According to PBE, Al replacing Ge in WMoGeSi3 (P4mm, no. 99) (1/4 substitution) has an a of 3.246 Å, a c lattice constant of 8.008 Å, an average distance from the impurity site to the 10 nearest atoms of 2.680 Å and a change in cell volume per atom of -0.117 %.
At the r2SCAN level, F substituting for C (next to 3 Mo and 3 Ti) in TiMo3CN3 (P3m1) (16.7% F) shows an a of 2.879 Å, a c lattice constant of 22.59 Å, an average distance from the impurity site to the 6 nearest atoms of 2.309 Å and a change in cell volume per atom of 0.458 %.
At the r2SCAN level, Al substituting for Zn in Cd3ZnSe2Te2 (P3m1) (1 in 4) shows an a of 4.430 Å, a c lattice constant of 14.48 Å, an average distance from the impurity site to the 4 nearest atoms of 2.516 Å and a change in cell volume per atom of 1.260 %.
According to r2SCAN, In2GaAsSb2 (Imm2, no. 44) has an a of 4.421 Å, a b-axis lattice constant of 13.33 Å and a c lattice constant of 6.257 Å.
At the PBE level, InGaNAs (P3m1, no. 156) shows an a of 3.704 Å, a c lattice constant of 6.637 Å, a ρ of 5.760 g cm⁻³, an avg. NN distance r_NN of 2.279 Å and a minimum interatomic distance of 2.188 Å.
At the r2SCAN level, In6SbAs2P3 (P31m) shows an a of 7.429 Å and a c lattice constant of 7.054 Å.
At the PBE level, Hg replacing Li in LiGaS2 (R3m, no. 160) (1/7 substitution) shows an a of 3.924 Å, a c lattice constant of 19.45 Å, an average distance from the impurity site to the 4 nearest atoms of 2.588 Å and a change in cell volume per atom of 3.859 %.
According to PBEsol, C replacing Ge (next to 2 Ge and 2 Si) in SiGe (I-4m2, no. 119) (-0.8% (001) epitaxial strain, dopant fraction 1/15) has an a of 3.891 Å, a c lattice constant of 16.35 Å, an average distance from the impurity site to the 4 nearest atoms of 2.027 Å and a change in cell volume per atom of -2.702 %.
According to PBEsol, W3Mo2N5 (P-6m2, no. 187) has an a of 2.841 Å and a c lattice constant of 14.31 Å.
At the PBEsol level, Na2InAl (I-4m2, no. 119) shows an a of 5.033 Å, a c lattice constant of 7.061 Å, a ρ of 3.487 g cm⁻³, an avg. NN distance r_NN of 3.074 Å and an avg. distance from Na to its 8 NNs of 3.074 Å.
According to r2SCAN, TiTaC2 (R-3m, no. 166) has an a of 3.118 Å and a c lattice constant of 15.23 Å.
At the PBEsol level, YScN2 (P4/mmm) shows an a of 3.314 Å and a c lattice constant of 4.674 Å.